TiCoCu [P4/nmm, #129], palladium substituting for copper (Pd$_{\mathrm{Cu}}$), substituted fraction x = 1/8
functional: DFT-PBEsol
density of states within about 0.4 eV of the Fermi level: 0.782 states/eV per atom
spin polarisation near the Fermi level: -31.54 %
net spin moment of the cell: 5.62 μB
largest spin moment on one atom: 1.158 μB

BaSrPd$_{2}$Ga$_{2}$ [P$\bar{3}$m1, #164], neutral native barium interstitial (Ba$_{\mathrm{i}}$), cell size N$_{atoms}$ = 24
functional: DFT-HSE06
density of states within about 0.4 eV of the Fermi level: 0.519 states/eV per atom

ScCu$_{8}$Sn$_{3}$ [P3m1, #156], neutral tin vacancy defect (Vac$_{\mathrm{Sn}}$) (next to 12 Cu and 4 Sn), cell size N$_{atoms}$ = 36
functional: r2SCAN+SOC
density of states within about 0.4 eV of the Fermi level: 0.338 states/eV per atom

MnPd$_{2}$Al$_{4}$ [C2/m, #12]
functional: DFT-r2SCAN
density of states within about 0.4 eV of the Fermi level: 0.359 states/eV per atom
spin polarisation near the Fermi level: -9.17 %
largest spin moment on one atom: 3.607 μB

Ti6Ge2Si [P31m]
functional: r2SCAN+SOC
density of states within about 0.4 eV of the Fermi level: 0.632 states/eV per atom

TaSn$_{4}$S$_{6}$Se$_{4}$ [P3m1, #156], phosphorus substituting for sulfur (P$_{\mathrm{S}}$) (site 6 of 6), substituted fraction x = 1/18
functional: rVV10
density of states within about 0.4 eV of the Fermi level: 0.339 states/eV per atom

TaMo2 [I4/mmm]
functional: HSE12s
density of states within about 0.4 eV of the Fermi level: 0.378 states/eV per atom

Hf5TaC2 [P3m1], neutral O interstitial, 32-atom cell
functional: r2SCAN+D3(BJ)-ATM
density of states within about 0.4 eV of the Fermi level: 0.585 states/eV per atom

TiTa2Nb6 [C2/m], neutral Ti vacancy, 36-atom cell
functional: DFT-r2SCAN
density of states within about 0.4 eV of the Fermi level: 1.322 states/eV per atom

Fe$_{6}$Co$_{4}$PtNi [P4mm, #99], aluminum substituting for cobalt (Al$_{\mathrm{Co}}$) (site 3 of 4), doped with 25% aluminum
functional: r2SCAN+SOC
density of states within about 0.4 eV of the Fermi level: 0.629 states/eV per atom
net spin moment of the cell: 23.59 μB
largest spin moment on one atom: 3.183 μB
largest orbital moment on one atom, in size: 0.062 μB

MgPd$_{4}$Sb [C2/m, #12], neutral magnesium vacancy defect (Vac$_{\mathrm{Mg}}$), cell size N$_{atoms}$ = 36
functional: DFT-PBEsol
density of states within about 0.4 eV of the Fermi level: 0.421 states/eV per atom

monoclinic wolframite-type copper tungstate, yttrium substituting for tungsten (Y$_{\mathrm{W}}$), substituted fraction x = 1/4
functional: DFT-PBEsol
remark: not the ground state; doubtful: the moment doesn't fit the electron count, so bands are partly filled on this k-mesh
density of states within about 0.4 eV of the Fermi level: 0.354 states/eV per atom
spin polarisation near the Fermi level: -6.45 %
net spin moment of the cell: 1.229 μB
largest spin moment on one atom: 0.591 μB

HfWN$_{2}$ [P$\bar{6}$, #174]
functional: DFT-HSE06
density of states within about 0.4 eV of the Fermi level: 0.108 states/eV per atom

LaPd$_{2}$Au [Pmma, #51], strontium substituting for lanthanum (Sr$_{\mathrm{La}}$), substituted fraction x = 1/8
functional: r2SCAN+D3(BJ)
density of states within about 0.4 eV of the Fermi level: 0.352 states/eV per atom

In$_{3}$Se$_{4}$ [C2/m, #12]
functional: optB88-vdW
density of states within about 0.4 eV of the Fermi level: 0.178 states/eV per atom

LaYGe$_{3}$ [C2/c, #15], strontium substituting for yttrium (Sr$_{\mathrm{Y}}$), substituted fraction x = 1/6
functional: DFT-HSE06
density of states within about 0.4 eV of the Fermi level: 0.407 states/eV per atom